DFT results

We ran HSE06@PBE on Al₃AsSb₂ (space group No. 115) (+1.5% strain applied along the [001] axis) and found that its calculated electronic band gap is 1.35 eV.
When Hg₆SSe₄Te (space group No. 156) (same cell size and shape as Cd₆SSe₄Te) is calculated with HSE03, the calculated electronic band gap is 0.00 eV.
When Ge₄SSe₂Te (space group No. 6) (uniaxial strain ∥ [100]: +1.5%, transverse dimensions constant) is calculated with SCAN, the calculated electronic band gap is 0.92 eV.
When TaVWN₃ (space group No. 38) (at 3 GPa) is calculated with LAK, the calculated electronic band gap is 0.00 eV.